Computed values

At the r2SCAN level, interstitial H near the orthorhombic Hf0.5Zr0.5O2(100)/amorphous SiO2 interface (2.7 Å into the amorphous SiO2 from interface 2, bonded to 1 O at charge +1, bonded to 1 Si + 1 Zr at charge -1) (remark: one site in one model; one charge is only metastable; its depth differs with its charge; the same calculation in HSE06 missed its lab check) shows a transition level above valence band of orthorhombic Hf0.5Zr0.5O2 (+1/0) of 5.86 eV.